First-principles data

[harmonic transition-state theory on RPBE//rev-vdW-DF2] elementary step CHCHO* + * → C2H2* + O* on Mo(321): log10 k_fwd (s⁻¹) at 200 °C = 8.6, log10 k_fwd (s⁻¹) at 300 °C = 9.4, log10 k_fwd (s⁻¹) at 400 °C = 9.9, base-10 logarithm of the per-site reverse rate constant in s⁻¹ at 300 °C and unit coverages = -6.5
[harmonic transition-state theory on RPBE//rev-vdW-DF2] elementary step NH3* + * → NH2* + H* on Ru(10-11): log10 k_fwd (s⁻¹) at 200 °C = 2.3, log10 k_fwd (s⁻¹) at 300 °C = 4.0, log10 k_fwd (s⁻¹) at 400 °C = 5.2, base-10 logarithm of the per-site reverse rate constant in s⁻¹ at 300 °C and unit coverages = 1.8, log₁₀ of the surface reaction probability per collision from the gas phase at 300 °C = -5.4